First-principles data

Calculations on the (1 1 0) surface of ordered Ta2W2.5Mo0.5 (space group P4/mmm, tetragonal) (9.0 Å slab) with EAM (force field) yield a specific surface energy of 2.23 J/m².
With HSE06, we obtain for the (1 0 0) surface of PtGaSi (space group P4/nmm, tetragonal) (10.3 Å slab) (remark: doubtful: it includes the strain energy of another functional's geometry) a specific surface energy of 1.23 J/m².
With PET-OMat-S (machine-learned potential), we obtain for the (1 1 0) surface of V3Al (space group P4/mmm, tetragonal) (6.5 Å slab) a specific surface energy of 2.38 J/m².
With rVV10, we obtain for the (001) surface of ScBiO4 (space group P2/c) (10.6 Å film) (remark: doubtful: it includes the strain energy of another functional's geometry) a specific surface energy of 1.46 J/m².
Calculations on the (1 1 0) surface of Hf2CuGa (space group Fm-3m, cubic) (4.6 Å slab) with r²SCAN yield a specific surface energy of 1.84 J/m².
With PBEsol, we obtain for the (0 1 0) surface of IrPTe (space group Pca21, orthorhombic) (6.1 Å slab) a specific surface energy of 0.92 J/m².
With r²SCAN, we obtain for the (1 0 0) surface of Zn3SSeTe (space group Imm2, orthorhombic) (4.0 Å slab) a specific surface energy of 0.31 J/m².
With PBEsol, we obtain for the (1 0 0) surface of diantimony tritelluride (space group Fdd2, orthorhombic) (9.9 Å slab) a specific surface energy of 0.39 J/m².
Calculations on the (1 0 0) surface of SrLa4Se5 (space group I4/mmm, tetragonal) (8.5 Å slab) with r²SCAN+D3(BJ) (remark: doubtful: it includes the strain energy of another functional's geometry) yield a specific surface energy of 1.10 J/m².
With r²SCAN, we obtain for the (1 0 0) surface of BaPt2GeBi (space group P21/m, monoclinic) (9.5 Å slab) a specific surface energy of 0.61 J/m².
With PET-OMat-S+D3(BJ) (machine-learned potential), we obtain for the (11-20) surface of CsLi2BiBr6 (space group R-3) (6.9 Å film) a specific surface energy of 0.19 J/m².
With Stillinger-Weber (force field), we obtain for the (11-20) surface of ordered Cd0.8Zn0.2Se0.4Te0.6 (space group R3m, rhombohedral) (8.8 Å slab) a specific surface energy of 0.65 J/m².
With PET-OMAD-S (machine-learned potential), we obtain for the (1 0 0) surface of Ba2TaAs3 (space group Cmcm, orthorhombic) (19.2 Å slab) a specific surface energy of 0.55 J/m².
Calculations on the (11-20) surface of CaSn2Te3 (space group P-3m1, trigonal) (4.5 Å slab) with PBEsol yield a specific surface energy of 0.30 J/m².
Calculations on the (11-20) surface of BaNi2Si (space group R-3m, rhombohedral) (12.0 Å slab) with r²SCAN+rVV10 yield a specific surface energy of 1.22 J/m².
Calculations on the (11-20) surface of Sc4InSnC2 (space group P-6m2) (6.6 Å film) with r²SCAN yield a specific surface energy of 1.46 J/m².
With HSE06, we obtain for the (10-11) surface of La2PtAl6Si4 (space group R-3m, rhombohedral) (10.8 Å slab) (remark: doubtful: it includes the strain energy of another functional's geometry) a specific surface energy of 1.21 J/m².
Calculations on the (1 1 0) surface of ordered MoGe0.5Si1.5 (space group P4mm, tetragonal) (6.8 Å slab) with mBEEF (remark: doubtful: it includes the strain energy of another functional's geometry) yield a specific surface energy of 2.18 J/m².
Calculations on the (100) surface of BaSe2S (space group P-421m) (10.6 Å film) with SevenNet-l3i5 (machine-learned potential) yield a specific surface energy of 0.21 J/m².
With BEEF-vdW, we obtain for the (10-10) surface of Hf3AuCu2Zn3 (space group P-62m) (12.0 Å film) (remark: doubtful: it includes the strain energy of another functional's geometry) a specific surface energy of 2.09 J/m².
With MACE-MPA-0 (machine-learned potential), we obtain for the (0 1 0) surface of HgZn2Te3 (space group Imm2, orthorhombic) (19.7 Å slab) a specific surface energy of 0.20 J/m².
Calculations on the (11-20) surface of ZnO (space group R3m) (9.7 Å film) with PBEsol yield a specific surface energy of 1.04 J/m².
With PET-OMAD-S (machine-learned potential), we obtain for the (11-20) surface of Sn2GeSe3 (space group P3m1, trigonal) (6.2 Å slab) a specific surface energy of 0.50 J/m².
Calculations on the (1 1 0) surface of V4CrMn3 (space group P4/mmm, tetragonal) (6.0 Å slab) with r²SCAN (remark: doubtful) yield a specific surface energy of 2.37 J/m².